DFT results

Task: estimate the r2SCAN result for interstitial H near the interface of orthorhombic Hf0.5Zr0.5O2(100) on amorphous SiO2 (4.1 Å into the orthorhombic Hf0.5Zr0.5O2 from interface 1, bonded to 1 O at charge +1, bonded to 1 Hf + 1 Zr at charge -1) (remark: one site in one model; the same calculation in HSE06 missed its lab check).
Answer: ε(+1/-1) − E_VBM (orthorhombic Hf0.5Zr0.5O2) 3.07 eV